Computed values

clean Ir(111) surface, surface Ir atom (bonded to 9 Ir, and to C and Co of the adsorbate; 0.2 Å above the adsorbate-free surface's top heavy atom; one of 2 alike) beside the adsorbed product of the step CoCp(CO)2 → Co(C5H5)(CO)* + CO*, coverage 0.98 per nm² by r2SCAN+rVV10 (remark: the product may have lower forms) => length of the shortest iridium–iridium bond 2.68 Å, maximum Ir–Ir bond length 2.83 Å, length of the Ir-C bond to the adsorbed species 2.09 Å, length of the Ir-Co bond to the adsorbed species 2.68 Å